Simulation summary

a free-standing (-101) film of 8 cation layers cut from monoclinic (P21/c) ZrO2, with 1 H2O taken up on each face per 35 Å² cell | r2SCAN+rVV10 (remark: not checked against measurements) | ⟨q_Bader⟩ of cations in cation layer 1 (surface layer = 1, average of both faces): 2.65 e | ⟨q_Bader⟩ of cations in cation layer 2 (surface layer = 1, average of both faces): 2.67 e | ⟨q_Bader⟩ of cations in cation layer 3 (surface layer = 1, average of both faces): 2.67 e | ⟨q_Bader⟩ of cations in cation layer 4 (surface layer = 1, average of both faces): 2.67 e